CCSD(T)//PBE0-D3(BJ) run on gas-phase reaction Si(SiMe3)(OMe)3 → Si(OMe)3 + SiMe3 finished: bond dissociation enthalpy (BDE) at 298 K = 343.0 kJ/mol